* NbSeI2, freestanding sheet: r²SCAN (remark: doubtful) orientationally averaged effective hole mass (harmonic average) 5.259 m_e
* tin platinum sulfide (SnPtS4) in Imma, shear strain of +4.5% between the [100] and [010] directions: PBEsol orientationally averaged effective hole mass (harmonic average) 0.679 m_e, E_strained − E_unstrained 2.822 meV/atom, shear stress σs 0.918 GPa